| crystal | case | method | remark | reaction energy E_rxn, non-interacting separate adsorbates [eV] |
|---|---|---|---|---|
| H-transfer step from adsorbed CH2CO to the Ru(10-15) surface, CH2CO* → CHCO* + H* | - | optB88-vdW//rev-vdW-DF2 | not checked against measurements | -0.29 |
| reaction Mo(cyclo[C(CHCH3)CHCHCHCHCH])(PhEt)* → Mo(PhEt)* + cyclo[C(CHCH3)CHCHCHCHCH]* on Mo(111) | PhEt: ethylbenzene | rev-vdW-DF2 | this method puts whole depositions too far uphill | -0.32 |